{"compound": "zeolitic SiO2 (framework code ATS, P = 1 bar, T = 355 K)", "system": "SF6/N2 mixture, 10% SF6", "method": "VASP (PBE-D3)", "selectivity coefficient": 160}
{"compound": "CAN-structured AlPO4 molecular sieve under 6 bar at 480 K", "system": "SF6/N2 mixture, 10% SF6", "method": "Our DFT code (rVV10)", "selectivity coefficient": 576}
{"compound": "LAU-framework GeO2 at a temperature of 220 K and a pressure of 1 bar", "system": "Kr/Ar mixture, 10% Kr", "method": "VASP (PBE-TS)", "selectivity coefficient": 14.2}